Simulation summary

When the (0001) surface plane of rhombohedral Ca1 I2 [R-3m] is calculated with r²SCAN+rVV10, the E_vac − E_VBM is 7.00 eV.
When the (010) surface of ZrTiN2Br2 [P2/c] is calculated with r²SCAN+rVV10, the E_vac − E_VBM is 6.66 eV.